Within AM05, Cd2GeO4 in I-42m, #121 (remark: without LO-TO splitting) is found to have a maximum zone-center phonon frequency (no LO-TO splitting) of 690 1/cm.
Within HSE06 hybrid DFT, Pt3V2Zn in P4/mmm, #123 (remark: without LO-TO splitting) is found to have a maximum zone-center phonon frequency (no LO-TO splitting) of 313 1/cm.